Simulation summary

crystal & symmetry & case & theory & remark & result & measured \\
\hline
GeMgNP & I2$_{1}$2$_{1}$2$_{1}$, orthorhombic & - & DFT (LDA) & - & orientationally averaged effective hole mass (harmonic average) 0.408 m_e; VRH shear modulus G 45.51 GPa; Young's modulus (Voigt–Reuss–Hill average) 117.7 GPa; maximum phonon frequency at Γ (simulation cell) 617.1 cm⁻¹; mixing enthalpy with respect to I-42d MgGeP$_{2}$ and I-42d MgGeN$_{2}$ 190.1 meV atom⁻¹; Voigt-Reuss-Hill Poisson ratio ν$_{VRH}$ 0.293 & - \\
AuMoRu & I4mm, tetragonal & - & DFT (PBEsol) & without LO-TO splitting & highest optical phonon frequency at Γ 202 cm⁻¹ & - \\
beta-O$_{7}$Si$_{2}$Y$_{2}$ & C2/m, monoclinic & - & DFT (r2SCAN) & - & bulk elastic modulus 149 GPa & O7Si2Y2 (γ, P21/c): bulk modulus 112 GPa (ceramic) \\
AuCo$_{2}$La & R3m, rhombohedral & - & hybrid DFT (HSE06) & doubtful: it relaxed to a cell whose proportions differ from the given one's by over 8% & heat of formation -0.3 eV/atom & - \\
F$_{6}$OsRb & R-3, rhombohedral & keeping the KOsF$_{6}$ lattice & hybrid DFT (HSE06) & - & lowest zone-centre optic mode frequency (negative when imaginary) 63.76 cm⁻¹ & - \\
GaK$_{2}$O$_{4}$Y & P2/m, monoclinic & - & DFT (PBEsol) & - & VRH shear modulus G 49.31 GPa; Young's modulus (Voigt–Reuss–Hill average) 126.7 GPa; Voigt-Reuss-Hill Poisson ratio ν$_{VRH}$ 0.285; aggregate compressional wave velocity V$_{P}$ 6.052 km s⁻¹; aggregate shear-wave velocity V$_{S}$ 3.320 km s⁻¹ & - \\
As$_{2}$S$_{2}$Se & R-3m, rhombohedral & - & rVV10 & - & C$_{13}$ 23.25 GPa; C$_{33}$ 46.63 GPa; C$_{44}$ 22.80 GPa; Voigt-Reuss-Hill Poisson ratio ν$_{VRH}$ 0.245 & - \\
CdSe & R3m, rhombohedral & -2% strain applied along the [1-100] axis & hybrid DFT (HSE06) & - & lowest zone-centre optic mode frequency (negative when imaginary) 25.13 cm⁻¹ & - \\
WHf2O6 & C2 & - & DFT (PBEsol) & - & computed band gap 0.6 eV & - \\
AlCuZn & Ama2, orthorhombic & keeping the AuCuAl lattice & rev-vdW-DF2 & - & density of electronic states g(E) within roughly 0.2 eV on either side of the Fermi level 0.236 states/eV per atom & - \\
ordered AlP$_{0.5}$As$_{0.5}$ & R-3m, rhombohedral & ε$_{biax}$ = +2.4% in the (0001) plane, all other strains zero & hybrid DFT (HSE06) & - & computed band gap 0.0 eV & - \\
Br$_{6}$InMgRb & P312, trigonal & - & hybrid DFT (HSE06) & - & heat of formation -1.5 eV/atom & - \\
As$_{4}$BeGe$_{2}$Mg & I-4, tetragonal & - & r²SCAN+rVV10+SOC & - & heat of formation -0.3 eV/atom & - \\
Br$_{6}$GeSbTl & P312, trigonal & - & OFR2 & - & electron band mass 0.52 m_e & - \\
AlGa$_{2}$N$_{4}$Sc & I-4, tetragonal & - & DFT (PBEsol) & - & ε$_{s}$ 11 & - \\
Cu$_{2}$GeS$_{3}$ & Imm2, orthorhombic & - & vdW-DF-cx & - & density of electronic states g(E) within roughly 0.2 eV on either side of the Fermi level 0.086 states/eV per atom & - \\
VWB4 & Immm & - & DFT (PBEsol) & - & bulk elastic modulus 323 GPa & - \\
S$_{4}$SnZn$_{3}$ & I-42m, tetragonal & - & DFT (r2SCAN) & - & volume 23 Å³/atom & - \\
SSe$_{3}$SnTa & P3m1, trigonal & - & HSE06+D3(BJ) & - & heat of formation -0.7 eV/atom & - \\
LuO$_{8}$ScV$_{2}$ & I-4m2, tetragonal & - & MS0 & - & volume 12 Å³/atom & - \\
KS$_{3}$Sn & P-1, triclinic & ε$_{biax}$ = -4.5% in the (001) plane, all other strains zero & hybrid DFT (HSE06) & - & computed E$_{g}$ (direct) 2.730 eV & - \\
Cd$_{2}$PbSe$_{4}$Zn & Pm, monoclinic & ε$_{biax}$ = +2.4% in the (001) plane, all other strains zero & DD-RSH-CAM & - & computed band gap 1.4 eV & - \\
BeHSbSr & P3m1, trigonal & - & AFQMC & - & cohesion energy 3.322 eV/atom & - \\
Mg$_{2}$Y & I4/mmm, tetragonal & - & DFT (LDA) & - & density of electronic states g(E) within roughly 0.2 eV on either side of the Fermi level 0.926 states/eV per atom; average Fermi velocity 4.261 10⁵ m/s; VRH shear modulus G 22.77 GPa; Young's modulus (Voigt–Reuss–Hill average) 58.08 GPa; C$_{11}$ 61.16 GPa; C$_{12}$ 27.99 GPa & - \\